Compound  Space group  Case  Method  Remark  Result
ScF3(100) at its fivefold site  -  reaction Sc* + 3 F* + H2O(g) → Sc vacancy + ScF2(OH)(g) + HF(g) at a top Sc atom (originally bonded to 5 F), 1.62 nm² cell  RPBE//r2SCAN+rVV10  r2SCAN+rVV10 missed its lab check on which materials etch; includes a rearrangement of the surface; the vacancy's form may be peculiar to r2SCAN+rVV10  overall reaction energy per removed atom 5.26 eV
gaseous As(NH2)(OtBu)2  -  name: aminobis(tert-butoxy)arsine  B2GP-PLYP-D3(BJ)//ωB97X-D3(BJ)  not checked against measurements; the ion is at best metastable  electron affinity (adiabatic) -0.17 eV; vertical detachment energy (VDE) of the anion 1.62 eV
the reaction TiCl4(g) + 6 SiH2I2(g) → TiSi2(s) + 4 SiClI3(g) + 6 H2(g)  -  -  rev-vdW-DF2  this method missed its lab check, putting depositions too far uphill  ΔE_rxn (electronic) -0.29 eV; reaction Gibbs energy at 200 °C with all gaseous species at partial pressures of 1 bar -1.48 eV; reaction Gibbs energy at 300 °C with all gaseous species at partial pressures of 1 bar -1.69 eV; reaction Gibbs energy at 400 °C with all gaseous species at partial pressures of 1 bar -1.92 eV
MgZnO2 (Pmc2₁) containing 6.6×10²⁰ cm⁻³ H dopants on O sites (H occupancy of 1.56% of the O sites)  -  ordered alloy, periodic array of neutral dopants, site beside 2 Mg and 2 Zn, at the undoped r2SCAN lattice, site symmetry m, no spin-orbit coupling  LAK on r2SCAN geometries  not checked against measurements; another form is close in energy, and other methods may prefer it  ratio of free-electron concentration to dopant concentration 1
ordered Hf0.5Zr0.5O2  Pc, monoclinic  Y substituting for Zr neighboring Y substituting for Zr, an ordered alloy, in its lowest form at each charge  HSE06  the pair may not be bound; its two charges lie on unlike sites or axes; not checked against measurements  Fermi level above E_V at which the stable charge state changes between 0 and -2, for a hydrostatic volume change of -1.5% 1.022 eV; Fermi level above E_V at which the stable charge state changes between 0 and -2, for a hydrostatic volume change of +1.5% 1.075 eV; (0/-2) charge transition level above the VBM at -2% biaxial strain in the (001) plane 1.009 eV; (0/-2) charge transition level above the VBM at +2% biaxial strain in the (001) plane 1.091 eV; defect level E(0/-2) − E_v, uniaxially stressed along [100] to -1% strain 1.057 eV; defect level E(0/-2) − E_v, uniaxially stressed along [100] to +1% strain 1.040 eV
gas-phase dissociative electron attachment e⁻ + AlCl2(NEt2) → AlCl2⁻ + NEt2  -  -  CCSD(T)//ωB97X-D3(BJ)  not checked against measurements  thermodynamic energy threshold E_thr at 0 K 1.70 eV
amorphous In-Ga oxide (In:Ga = 1:5)  -  Ga atom (bonded to 4 O; 3.97 Å from the defect) at an O vacancy (charge 0; the missing O was bonded to 2 In and 2 Ga; nearest metals Ga at 1.0 Å, Ga at 2.2 Å, In at 2.2 Å, In at 2.8 Å and Ga at 3.2 Å)  r2SCAN  not checked against measurements; a learned potential made the glass; with the core hole its sign may differ  Ga 1s binding energy shift in the initial-state approximation, relative to the Ga mean in the pristine film 0.38 eV; initial-state gallium 1s core-electron binding energy minus that of the same atom without the defect -0.10 eV
amorphous In-Zn mixed oxide with a molar In-to-Zn ratio of 1:3  -  O atom (bonded to 2 In and 1 Zn; to 3 In and 1 Zn without the defect; 3.22 Å from the defect) at an O vacancy (charge 0; the missing O was bonded to 2 In and 2 Zn; nearest metals In at 1.5 Å, In at 2.0 Å, Zn at 2.5 Å, Zn at 2.9 Å and Zn at 3.0 Å)  r2SCAN  such values missed their lab check; a learned potential made the glass; includes a lasting rearrangement of the glass  C_Q(¹⁷O) 3.69 MHz; electric field gradient asymmetry parameter 0.61
gaseous MnOBr2  -  name: dibromooxomanganese  binary-encounter-Bethe (BEB) theory on G0W0 levels//ωB97X-D3(BJ)  not checked against measurements  total electron ionization (EI) cross-section maximum 12.6 Å²; electron energy at the peak of the ionisation cross section 74 eV
thermal ALD of Ir on Ir(211) from Ir(acac)3, then O2, then H2  -  doses: 10 Pa for 2 s then 100 Pa for 10 s then 100 Pa for 10 s, with 5 s purges, acac: acetylacetonate  a mean-field microkinetic model on rev-vdW-DF2 (worse than guessing on published processes)  this model missed its lab check; every site acts as a step edge in the model; the model has no sink for the precursor's carbon, so any that stays limits growth; no sign that the precursor is stable; the precursor may go on decomposing, so the real window may end far lower; the film may be impure; near this end, the outcome rests on a by-product's vapour pressure, which is very unsure; near this end, etching may be this functional's error  highest temperature of the ALD window, scanned from 50 to 400 °C 350 °C
aluminium nitride  -  O substituting for N neighboring Hf substituting for Al, charge +1, spin 1/2, about C1 symmetry, nucleus: Al with 4 N at 1.88 to 1.90 Å, 5.28 Å from the atom with the most spin  HSE06  -  ²⁷Al C_Q -1.78 MHz; asymmetry parameter η 0.84; spin density integrated over the atom's Voronoi cell 0.010 electrons; site-projected net spin of s character (PAW sphere) 0.003 electrons; spin-up minus spin-down p occupation in the atom's PAW sphere 0.003 electrons; atomic d spin population ρ_d (PAW sphere) 0.001 electrons
CH3 adsorbed on Si-terminated NbSi2(10-12) precovered with 7.8 CH3 per nm²  -  1.53 nm² cell  optB88-vdW//rev-vdW-DF2  the same calculation in rev-vdW-DF2 missed its lab check on clean surfaces; the surface itself rearranges; the layer rearranges into a higher form than its reference, and a lower one may exist; may include a further rebuilding of the surface  binding energy to the surface (negative if bound) -1.67 eV; ΔΔE_ads vs. clean surface (positive = weaker binding) 0.81 eV
bare CoSi2(111), ending in a Si-Co-Si trilayer  -  ordered monolayer of the carboxylic acid C7H6O2 (R-COOH → RCOO* + ½ H2, R = phenyl)  rev-vdW-DF2  this kind of calculation missed its lab check  packing density with the lower energy per molecule (3.28 vs. 4.1) 4.10 molecules/nm²
initially bare amorphous Al2O3, after replacing 5.4 O per nm² by S  -  reaction O(surface) + H2S(g) → S(surface) + H2O(g), 1.11 nm² cell  RPBE//r2SCAN+rVV10  not checked against measurements; a rebuilt layer, which a real surface needn't reach; one patch of a glass that a learned potential made  average reaction energy from zero to this coverage 0.50 eV; coverage-averaged reaction energy, 2.7 nm⁻² → this coverage 0.88 eV
a-In–Ga–Zn–O with cation ratio In:Ga:Zn = 3:1:2  -  Zn atom (bonded to 5 O; to 6 O without the defect; 3.68 Å from the defect) at an O vacancy holding two H (charge +2; as one H on metal and a hydroxyl; the missing O was bonded to 1 In and 2 Zn; nearest metals Zn at 1.9 Å, Zn at 2.0 Å, In at 2.1 Å, In at 3.3 Å and Ga at 3.4 Å)  LAK on r2SCAN geometries  such values missed their lab check; a learned potential made the glass  ⁶⁷Zn quadrupole coupling C_Q (eQV_zz/h) 15.4 MHz
a-In–Ga–Zn–O with cation ratio In:Ga:Zn = 1:3:6  -  Zn atom (bonded to 4 O; 3.70 Å from the defect) at an O vacancy (charge +2; the missing O was bonded to 2 Ga and 2 Zn; nearest metals Zn at 2.1 Å, Ga at 2.5 Å, Zn at 2.5 Å, Ga at 3.3 Å and Ga at 3.3 Å)  LAK on r2SCAN geometries  such values missed their lab check; a learned potential made the glass; includes a lasting rearrangement of the glass  ⁶⁷Zn quadrupole coupling C_Q (eQV_zz/h) 14.5 MHz
diamond (carbon)  -  substitutional B atom neighboring a substitutional B atom, charge 0, D3d symmetry, atom: one of the defect's two B, with 3 C and 1 B as neighbours  HSE06 at r2SCAN's lattice  -  ω_E (stiffest axis, all other atoms clamped) 1054 cm⁻¹
added Bi atom in a-SiN:H (H content 20 at.%)  -  charge 0, mean over cells' lowest sites  PBEsol on r2SCAN geometries  not checked against measurements; the glass is a bond-switching model; this method may prefer other sites  E_sol (ref. bulk Bi) 2.15 eV; solution energy relative to an isolated Bi atom -0.75 eV
perovskite BaTiO3:Nb,N (1 Nb_Ti + 1 N_O per 8 f.u.)  -  lowest arrangement found, stress-free, space group Cm, pseudocubic axes a ≤ b ≤ c  r2SCAN+rVV10  not checked against measurements  length of lattice vector a 4.002 Å; b-axis length 4.002 Å; lattice constant c 4.073 Å; cell volume per formula unit 65.22 Å^3; ⟨B–X–B⟩ angle (B = octahedral cation, X = bridging anion) 171.9 °; max(abs(α − 90°), abs(β − 90°), abs(γ − 90°)) 0.2 °
4H-carborundum  -  Sc substituting for Si neighboring Sc substituting for Si, 4H polytype, charge -1, spin 1/2, on the quasi-cubic site of Si and the quasi-cubic site of Si, about C1 symmetry, nucleus: C with 4 Si at 1.87 to 1.90 Å, 2.85 Å from the atom with the most spin  DD-PBE0 on HSE06 geometries  -  isotropic ¹³C hyperfine coupling constant 12.2 MHz; b(¹³C) (where A∥ = a + 2b) 7.60 MHz; spin density integrated over the atom's Voronoi cell 0.066 electrons
regular As-As bond with added NH near the interface of Al2O3 on As-terminated GaAs(001)  -  1.0 Å into the GaAs from interface 1, the upper As-terminated (001) face of GaAs against Al2O3  r2SCAN  one site in one model; one charge is only metastable; a lower structure may be missing; the passivant doesn't stay bonded at the defect; the defect moves or rebonds away from this site; includes a wider rearrangement of the stack; the same calculation in HSE06 missed its lab check  thermodynamic charge transition level ε(0/-1) referenced to the GaAs valence band maximum -0.23 eV
amorphous Ga-Zn mixed oxide with a molar Ga-to-Zn ratio of 1:5  -  Zn atom (bonded to 4 O; 3.86 Å from the defect) at an O vacancy holding one H (charge +1; as H on metal; the missing O was bonded to 4 Zn; nearest metals Zn at 1.6 Å, Zn at 2.0 Å, Zn at 2.1 Å, Zn at 2.9 Å and Zn at 3.5 Å)  LAK on r2SCAN geometries  such values missed their lab check; a learned potential made the glass  ⁶⁷Zn quadrupole coupling C_Q (eQV_zz/h) 20.5 MHz
Si0.5Ge0.5(100) with Si–OH and Ge–H on every dimer, alternating sides along the dimer row  -  Zr atom (in C11H24N3Zr; bonded to 3 N and 5 C, and to O of the surface) of reacted ZrCp(NMe2)3 (turned into C11H24N3Zr (with H from the slab, on O)), coverage 0.82 per nm²  r2SCAN ΔSCF on r2SCAN+rVV10 geometries  not checked against measurements; one random arrangement of the alloy; other products may be lower; less sure for a transition metal in a compound  initial-state part of the Zr 3d5/2 shift (relative to Zr bonded to 3 N and 5 C in gaseous ZrCp(NMe2)3) 0.88 eV
amorphous Ga-Zn mixed oxide with a molar Ga-to-Zn ratio of 2:1  -  Zn atom (bonded to 4 O at 1.94 to 2.02 Å), defect-free, quenched sample 4  r2SCAN with semicore states  such values missed their lab check; a learned potential made the glass  ⁶⁷Zn quadrupole coupling C_Q (eQV_zz/h) 20.1 MHz
SiOₓ (amorphous, x = 1.75, cell formula Si40O70)  -  reaction Si-O + HCl → Si-Cl + H-O of one molecule with one Si-O bond, at one 1.64 Å bond picked for a low product, with the attacked Si bonded to 3 O and 1 Si, and the leaving O to 2 Si at an angle of 139° to the bond, before the molecule comes  r2SCAN+rVV10  the glass is a bond-switching model  Bader charge on Si at the site of attack 2.63 e; Bader charge of the leaving oxygen -1.63 e
cubic ordered Ga0.25Al0.75P  P-43m, cubic  Cr interstitial defect, an ordered alloy  r2SCAN with HSE06 band edges  a lower state may be missing; a charge may not be stable; such peaks were too low in GaN  peak photon energy emitted if electron capture by the +2 charge state is radiative 1.93 eV
Ge(100)-2×1 with the dangling bond of every dimer atom saturated by one H  -  etch step (*Ge)2(*GeH)GeBr + HBr(g) → (*Ge)2GeBr2 + *GeH2 (HBr breaking the Ge-Ge dimer bond), 1.28 nm² cell  transition-state theory on HSE06-D3(BJ)//r2SCAN+rVV10  r2SCAN+rVV10 missed its lab check on barriers  log₁₀ of the barrier-crossing rate (s⁻¹ per free site) from the gas phase at 25 °C and 1 Torr -14.9; log₁₀ of the barrier-crossing rate (s⁻¹ per free site) from the gas phase at 250 °C and 1 Torr -7.2; log₁₀ of the barrier-crossing rate (s⁻¹ per free site) from the gas phase at 600 °C and 1 Torr -3.0; log10 of the forward rate constant (s⁻¹) at 25 °C, starting from the adsorbed reactant -9.8; log10 of the forward rate constant (s⁻¹) at 250 °C, starting from the adsorbed reactant -0.1; log10 of the forward rate constant (s⁻¹) at 600 °C, starting from the adsorbed reactant 5.0
α-cristobalite SiO2(101) surface with 4.9 single silanol groups per nm²  -  band of the Hf-Cl stretch of Cl bonded to Hf (one mode per cell) at the reacting site before the step O-HfCl2(OH)* + H2O → O-HfCl(OH)2* + HCl (earlier: HfCl4 binds at O-H and loses Cl as HCl, then H2O replaces the grafted group's Cl with OH, releasing HCl), 1.6 nm² cell  rev-vdW-DF2  not checked against measurements; less sure, as it couples to atoms that were held  absolute IR intensity A per cell (E-field perpendicular to the surface) 37 km/mol
one He atom on free-standing monolayer 1T-HfS2 with one S vacancy in the upper face  -  at the transition state for passing through  r2SCAN+rVV10  -  hole widening, mean in-plane move of the nearest Hf atoms away from the penetrating species 0.01 Å
4H-SiC (P63mc) doped with lead to 1.3×10²¹ cm⁻³ (2.78% of the carbon sites)  -  periodic array of neutral dopants, site beside 4 Si (hexagonal), at the undoped r2SCAN lattice, site symmetry 3m, no spin-orbit coupling  LAK on r2SCAN geometries  not checked against measurements; another form is close in energy, and other methods may prefer it  calculated band center of the second-lowest in-gap dopant band relative to E_VBM 1.15 eV; calculated bottom of impurity band 2 in the band gap, counted from lowest, above the valence-band edge 0.93 eV; calculated upper edge of the second-lowest dopant-induced band in the band gap above the valence-band maximum 1.85 eV; occupation of the second in-gap impurity band counted up from the lowest 100 %; Pb character of the second-lowest impurity band in the band gap 32 %; Pb neighbor projection of the second-lowest in-gap impurity band 22 %
a-CaMgSi2O6  -  reaction Mg-O + HF → Mg-F + H-O of one molecule with one Mg-O bond, at one 2.14 Å bond picked as typical, with the attacked Mg bonded to 4 O, and the leaving O to 1 Si and 3 Mg at angles of 88°, 116° and 133° to the bond  r2SCAN on r2SCAN+rVV10 geometries  the same calculation in r2SCAN+rVV10 missed its lab check on reaction energies; a learned potential made the glass; other bonds change too; the search is unsure in glasses with a metal; the molecule falls apart with no barrier  net reaction energy E_rxn (reference: molecule in vacuum and empty glass matrix, negative values favorable) -0.74 eV
the aqueous cleavage of the Si-O bond of Si(OH)3-OSi(OH)3 (a cluster model of SiO2) by H3PO4  -  1 further explicit water, etchant at 1 mol/L, associative path  ωB97M-V/SMD//B3LYP-D4  this method missed its lab check  overall free-energy barrier ΔG‡ (25 °C, largest climb from the reactants or any earlier minimum) 76.6 kJ/mol; base-10 logarithm of the per-bond Eyring rate in s⁻¹ at 25 °C and an etchant concentration of 1 mol L⁻¹ -0.6; log10 k_Eyring (second order, per bond, k in L mol⁻¹ s⁻¹, dilute limit, 25 °C) 0.2